Calculated properties

Compound; Space group; Functional; Result
K₂Pr₄O₂Cl₉; P2₁/m; r2SCAN+rVV10; "mh* (3° from c) 4.0 m0; hole effective mass along the b axis 11 m0; m* of holes at 3° from the normal to (100) 19 m0"
Cs₂TiOF₄; Cmcm; DFT (r2SCAN); "hole effective mass along [100] 1.7 m0; mh* along c 20 m0"
Rb₆Mn₃Cl₁₄; P3; r2SCAN+U+rVV10; "valence-band hole effective mass within the ab plane 18 m0; mh* along c 6.5 m0"
Nd₂TiO₅; Pnma; DFT (r2SCAN); "hole effective mass along the b axis 1.8 m0; mh* along c 1.9 m0"
IrSi3P3; P21; DFT (r2SCAN); "hole effective mass along the b axis 0.43 m0; effective mass of holes at 21° to the a-axis 1.4 m0; hole mass mh at 4 degrees from [101] 2.2 m0"
K₂VSeS₂; P-1; r2SCAN+rVV10; "hole effective mass along [100] 1.7 m0; hole mass mh at 7 degrees from [01−1] 17 m0; hole mass mh at 17 degrees from [1−1−1] 42 m0"
BaCoCr₂O₈; C2/m; r2SCAN+U; "effective mass of holes at 2° to the a-axis 1.7 m0; hole effective mass along the b axis 3.5 m0; mh* (2° from c*) 8.2 m0"
RbS₂IO₈; C2/m; DFT (r2SCAN); "hole effective mass along the b axis 3.0 m0; mh* (10° from c*) 29 m0"
ZnNiCrO(PO4)2; Pnma; r2SCAN+U; "hole effective mass along the b axis 1.8 m0; mh* along c 15 m0; hole effective mass along [100] 37 m0"
FrRbCu₂Te₂; Cm; r2SCAN+rVV10; "hole effective mass along the b axis 0.17 m0; mh* (3° from c*) 10 m0; effective mass of holes at 3° to the a-axis 18 m0"
Mn₃TeO₈; C2/m; r2SCAN+U+rVV10; "hole mass mh at 18 degrees from [10−1] 0.66 m0; hole effective mass along the b axis 1.7 m0; hole mass mh at 19 degrees from [101] 7.3 m0"
KCuSe; P6₃/mmc; DFT (r2SCAN); "valence-band hole effective mass within the ab plane 0.34 m0; mh* along c 10 m0"
Cs₂K₂CdSb₂; R-3m; r2SCAN+rVV10; "valence-band hole effective mass within the ab plane 1.9 m0; mh* along c 1.2 m0"
Rb₂Tl₂CdBr₆; C2/m; r2SCAN+rVV10; "hole effective mass along the b axis 0.83 m0; mh* (15° from c*) 0.87 m0; effective mass of holes at 15° to the a-axis 1.9 m0"
Na₂DyWO₄(PO₄); Ibca; DFT (r2SCAN); "hole effective mass along the b axis 9.6 m0; hole effective mass along [100] 10 m0; mh* along c 21 m0"
AgCu(NH₃)₄(SCN)₃; C2/m; r2SCAN+rVV10; "hole effective mass along the b axis 17 m0; mh* (8° from c*) 17 m0"
Y₄Zr₃O₁₂; P1; DFT (r2SCAN); "mh* (31° from c*) 5.8 m0; effective mass of holes at 40° to the b-axis 8.6 m0; m* of holes at 42° from the normal to (100) 9.3 m0"
BaUSi2O8; Cmcm; DFT (r2SCAN); "hole effective mass along [100] 4.0 m0; hole effective mass along the b axis 11 m0; mh* along c 18 m0"
C₁₆H₁₅NO₃S₂; P-1; r2SCAN+rVV10; hole effective mass along [100] 2.7 m0
ZnCm₆Si₂S₁₄; P3; DFT (r2SCAN); "valence-band hole effective mass within the ab plane 4.6 m0; mh* along c 2.6 m0"
RbOsTeO₆; P312; DFT (r2SCAN); valence-band hole effective mass within the ab plane 3.2 m0
CuIn₅S₈; P-42m; DFT (r2SCAN); valence-band hole effective mass within the ab plane 1.8 m0
Cs₂Ag₂HgCl₆; R-3m; r2SCAN+rVV10; "valence-band hole effective mass within the ab plane 1.3 m0; mh* along c 6.7 m0"
CsHgScSe₃; Cmcm; r2SCAN+rVV10; "hole effective mass along [100] 0.25 m0; mh* along c 1.0 m0; hole effective mass along the b axis 10 m0"
RbNd₂CuS₄; Cmcm; DFT (r2SCAN); "hole effective mass along [100] 0.90 m0; mh* along c 2.9 m0; hole effective mass along the b axis 8.5 m0"
C₆H₄Cl₂N₂Ni; Pnma; r2SCAN+rVV10; hole effective mass along the b axis 0.72 m0
C₁₀H₄Cl₂N₄S₄; P2₁/c; r2SCAN+rVV10; "hole effective mass along the b axis 1.7 m0; effective mass of holes at 5° to the a-axis 6.6 m0; mh* (5° from c*) 16 m0"
Cs₃RbCd₂Ge₂; Pm; DFT (r2SCAN); "hole mass mh at 14 degrees from [10−1] 0.86 m0; hole effective mass along the b axis 2.1 m0; hole mass mh at 12 degrees from [101] 2.8 m0"
C₁₄H₈N₆O₂; P2₁/c; r2SCAN+rVV10; "hole effective mass along the b axis 5.5 m0; hole mass mh at 27 degrees from [101] 8.8 m0; effective hole mass mh parallel to [10−1] 16 m0"
Cd3AsIBr2; Pm; r2SCAN+rVV10; "hole effective mass along the b axis 0.15 m0; mh* (11° from c) 2.2 m0; m* of holes at 11° from the normal to (100) 4.0 m0"
K₃GdAs₂S₈; C2/c; r2SCAN+rVV10; "m* of holes at 9° from the normal to (100) 0.96 m0; hole effective mass along the b axis 1.0 m0; mh* (9° from c) 4.9 m0"
SrLaAsO; Pmc2₁; r2SCAN+rVV10; "hole effective mass along [100] 0.16 m0; mh* along c 0.60 m0"